compound	symmetry	case	theory	remark	result
HfO2	Pca2_1, no. 29	pair made of a substitutional scandium impurity at the hafnium site and a substitutional nitrogen impurity at the oxygen site, charge +3, spin 1/2, on the O site with 3 Hf at a mean 2.10 Å, about C1 symmetry, nucleus: O with 4 Hf at 2.11 to 2.34 Å, 3.61 Å from the atom with the most spin	PBEsol on HSE06 geometries	the electron may be partly the host's own	isotropic ¹⁷O hyperfine coupling a -3.38 MHz; axial ¹⁷O hyperfine coupling b (A∥ = a + 2b) -2.08 MHz; quadrupole coupling eQVzz/h of ¹⁷O 0.90 MHz; net spin on the atom (in its Voronoi cell) 0.013 electrons
alpha-Al2O3	R-3c	Ca on Al's site next to Si on Al's site, charge -1, spin 1/2, about C1 symmetry, nucleus: O with 1 Si at 1.75 Å and 3 Al at 1.87 to 2.15 Å, 1.75 Å from the atom with the most spin	r²SCAN on HSE06 geometries	this charge is never the stable one; in a test radical the isotropic part was over 25% off the all-electron value	isotropic ¹⁷O hyperfine coupling a -110 MHz; axial ¹⁷O hyperfine coupling b (A∥ = a + 2b) -8.04 MHz
wurtzite ZnO	P63mc	Ag on Zn's site next to interstitial H, charge +1, spin 1/2, about Cs symmetry, nucleus: O with 4 Zn at 1.99 to 2.00 Å, 2.99 Å from the atom with the most spin	r²SCAN on HSE06 geometries	sensitive to the k-mesh; in a test radical the isotropic part was over 25% off the all-electron value	isotropic ¹⁷O hyperfine coupling a -4.34 MHz; axial ¹⁷O hyperfine coupling b (A∥ = a + 2b) -1.60 MHz
β-Ga2O3	C2/m, no. 12	pair made of a substitutional zinc impurity at the gallium site and a substitutional magnesium impurity at the gallium site, charge -1, spin 1/2, on the Ga site with 4 O at a mean 1.84 Å and the Ga site with 6 O at a mean 2.00 Å, about C1 symmetry, nucleus: O with 1 Ga at 1.88 Å, 1 Zn at 1.99 Å and 1 Mg at 2.07 Å, with the most spin	DD-PBE0 on HSE06 geometries	-	isotropic ¹⁷O hyperfine coupling a -60.1 MHz; axial ¹⁷O hyperfine coupling b (A∥ = a + 2b) -125 MHz; quadrupole coupling eQVzz/h of ¹⁷O -12.5 MHz; net spin on the atom (in its Voronoi cell) 0.820 electrons
cubic Y2O3	Ia-3	Cu on Y's site, charge +2, spin 1, on the Y site with 6 O at a mean 2.28 Å, about C1 symmetry, nucleus: O with 1 Cu at 1.90 Å and 3 Y at 2.30 to 2.51 Å, 2.94 Å from the atom with the most spin	DD-PBE0 on HSE06 geometries	a lower, rearranged state exists	isotropic ¹⁷O hyperfine coupling a -2.77 MHz; axial ¹⁷O hyperfine coupling b (A∥ = a + 2b) -2.98 MHz; quadrupole coupling eQVzz/h of ¹⁷O -7.09 MHz; net spin on the atom (in its Voronoi cell) 0.032 electrons
monoclinic O2Zr	-	pair made of a substitutional niobium impurity at the zirconium site and a substitutional magnesium impurity at the zirconium site, charge -2, spin 1/2, about C1 symmetry, nucleus: O with 1 Zr at 1.98 Å, 1 Nb at 1.99 Å and 1 Mg at 2.16 Å, 1.99 Å from the atom with the most spin	r²SCAN on HSE06 geometries	in a test radical the isotropic part was over 25% off the all-electron value	isotropic ¹⁷O hyperfine coupling a 0.77 MHz; axial ¹⁷O hyperfine coupling b (A∥ = a + 2b) -3.46 MHz
HfO4Si	I4_1/amd, no. 141	pair made of a silicon-on-hafnium antisite and a substitutional phosphorus impurity at the silicon site, charge 0, spin 1/2, about C1 symmetry, nucleus: O with 1 Si at 1.59 Å and 1 Hf at 2.07 Å, 2.33 Å from the atom with the most spin	r²SCAN on HSE06 geometries	in a test radical the isotropic part was over 25% off the all-electron value	isotropic ¹⁷O hyperfine coupling a -23.4 MHz; axial ¹⁷O hyperfine coupling b (A∥ = a + 2b) -4.55 MHz
cassiterite (O2Sn)	-	substitutional manganese impurity at the tin site, charge 0, spin 3/2, about D2h symmetry, nucleus: O with 3 Sn at 2.05 to 2.07 Å, 3.8 Å from the atom with the most spin, mean of 4 alike	PBEsol on HSE06 geometries	-	isotropic ¹⁷O hyperfine coupling a -1.84 MHz; axial ¹⁷O hyperfine coupling b (A∥ = a + 2b) -0.35 MHz; quadrupole coupling eQVzz/h of ¹⁷O 6.47 MHz; net spin on the atom (in its Voronoi cell) 0.007 electrons
HfO4Zr	Pc, no. 7	pair made of a substitutional titanium impurity at the hafnium site and a substitutional aluminum impurity at the zirconium site, polar orthorhombic phase, Hf and Zr in alternate (001) planes, charge -2, spin 1/2, about C1 symmetry, nucleus: O with 1 Ti at 2.03 Å, 1 Zr at 2.06 Å and 1 Hf at 2.11 Å, 2.03 Å from the atom with the most spin	DD-PBE0 on HSE06 geometries	-	isotropic ¹⁷O hyperfine coupling a 4.22 MHz; axial ¹⁷O hyperfine coupling b (A∥ = a + 2b) -1.72 MHz; quadrupole coupling eQVzz/h of ¹⁷O 1.76 MHz; net spin on the atom (in its Voronoi cell) 0.011 electrons
A-La2O3	-	substitutional germanium impurity at the lanthanum site, charge -2, spin 1/2, about C1 symmetry, nucleus: O with 3 La at 2.24 to 2.33 Å, 2.66 Å from the atom with the most spin	HSE	this charge is never the stable one	isotropic ¹⁷O hyperfine coupling a -8.78 MHz; axial ¹⁷O hyperfine coupling b (A∥ = a + 2b) -5.71 MHz; quadrupole coupling eQVzz/h of ¹⁷O -1.31 MHz; field-gradient asymmetry η 0.79; net spin on the atom (in its Voronoi cell) 0.050 electrons; net s spin on the atom (in its PAW sphere) 0.001 electrons
α-quartz O2Si	-	pair made of a substitutional phosphorus impurity at the silicon site and a substitutional hafnium impurity at the silicon site, charge 0, spin 1/2, about C1 symmetry, nucleus: O with 1 Si at 1.62 Å and 1 P at 1.65 Å, 1.65 Å from the atom with the most spin	PBEsol on HSE06 geometries	this charge is never the stable one	isotropic ¹⁷O hyperfine coupling a -171 MHz; axial ¹⁷O hyperfine coupling b (A∥ = a + 2b) -21.0 MHz; quadrupole coupling eQVzz/h of ¹⁷O -6.12 MHz; net spin on the atom (in its Voronoi cell) 0.142 electrons
MgO	-	pair made of a vacancy on the magnesium sublattice and a substitutional scandium impurity at the magnesium site, charge +2, spin 3/2, about C2v symmetry, nucleus: O with 6 Mg at 2.08 to 2.14 Å, 2.93 Å from the atom with the most spin, mean of 4 alike	DD-PBE0 on HSE06 geometries	-	isotropic ¹⁷O hyperfine coupling a -0.91 MHz; axial ¹⁷O hyperfine coupling b (A∥ = a + 2b) -1.63 MHz; quadrupole coupling eQVzz/h of ¹⁷O -0.69 MHz; net spin on the atom (in its Voronoi cell) 0.026 electrons
N2OSi2	Cmc2_1, no. 36	pair made of a substitutional phosphorus impurity at the silicon site and a substitutional boron impurity at the silicon site, charge -1, spin 1/2, about C1 symmetry, nucleus: O with 1 Si at 1.63 Å and 1 P at 1.65 Å, 1.65 Å from the atom with the most spin	DD-PBE0 on HSE06 geometries	this charge is never the stable one	isotropic ¹⁷O hyperfine coupling a -128 MHz; axial ¹⁷O hyperfine coupling b (A∥ = a + 2b) -14.9 MHz; quadrupole coupling eQVzz/h of ¹⁷O -7.21 MHz; net spin on the atom (in its Voronoi cell) 0.111 electrons
InGaZnO4	P2/m	vanadium (V, which isn't a vacancy) on Ga's site, Ga and Zn ordered in rows, charge 0, spin 1, about Cs symmetry, nucleus: O with 1 V at 1.89 Å, 2 Zn at 1.98 Å and 1 Ga at 2.15 Å, 1.89 Å from the atom with the most spin	DD-PBE0 on HSE06 geometries	-	isotropic ¹⁷O hyperfine coupling a 3.19 MHz; axial ¹⁷O hyperfine coupling b (A∥ = a + 2b) -2.14 MHz; quadrupole coupling eQVzz/h of ¹⁷O 2.20 MHz; net spin on the atom (in its Voronoi cell) 0.016 electrons
bixbyite In2O3	-	pair made of a substitutional tin impurity at the indium site and a substitutional magnesium impurity at the indium site, charge +1, spin 1/2, on the In site with 6 O at a mean 2.18 Å and the In site with 6 O at a mean 2.19 Å, about C1 symmetry, nucleus: O with 1 Mg at 2.09 Å and 2 In at 2.29 Å, with the most spin	PBEsol on HSE06 geometries	-	isotropic ¹⁷O hyperfine coupling a -25.9 MHz; axial ¹⁷O hyperfine coupling b (A∥ = a + 2b) -79.1 MHz; quadrupole coupling eQVzz/h of ¹⁷O -8.29 MHz; net spin on the atom (in its Voronoi cell) 0.540 electrons
O4SiZr	I4_1/amd, no. 141	pair made of a substitutional phosphorus impurity at the silicon site and a substitutional fluorine impurity at the oxygen site, charge -1, spin 1/2, about C1 symmetry, nucleus: O with 1 Si at 1.62 Å and 2 Zr at 2.12 to 2.33 Å, 2.33 Å from the atom with the most spin	HSE	this charge is never the stable one	isotropic ¹⁷O hyperfine coupling a -7.61 MHz; axial ¹⁷O hyperfine coupling b (A∥ = a + 2b) -0.92 MHz; quadrupole coupling eQVzz/h of ¹⁷O -2.98 MHz; field-gradient asymmetry η 0.64; net spin on the atom (in its Voronoi cell) 0.013 electrons; net s spin on the atom (in its PAW sphere) 0.001 electrons
rutile O2Ti	-	pair made of a substitutional fluorine impurity at the oxygen site and a substitutional aluminum impurity at the titanium site, charge +1, spin 1/2, about C1 symmetry, nucleus: O with 3 Ti at 1.93 to 1.98 Å, 2.74 Å from the atom with the most spin, mean of 2 alike	HSE	-	isotropic ¹⁷O hyperfine coupling a -3.12 MHz; axial ¹⁷O hyperfine coupling b (A∥ = a + 2b) -3.25 MHz; quadrupole coupling eQVzz/h of ¹⁷O 1.64 MHz; field-gradient asymmetry η 0.84; net spin on the atom (in its Voronoi cell) 0.017 electrons; net s spin on the atom (in its PAW sphere) 0.001 electrons